First-principles data

When neutral chromium on the platinum site in CrPt<sub>2</sub> in Fmmm (periodic cell with 36 atoms) is calculated with r²SCAN, the mean radial displacement of the defect's first coordination shell (positive outward) is -0.014 Å and the largest displacement of a host atom is 0.046 Å.